TaWV$_2$Ge$_2$ in P4mm was studied in MACE-MPA-0 (machine-learned potential) (remark: doubtful: the cell and its end members may not have kept one structure), where its energy of mixing ΔE$_{mix}$ (reference states: TaVGe and WVGe, both in space group P4/nmm) equals 9.245 meV per atom.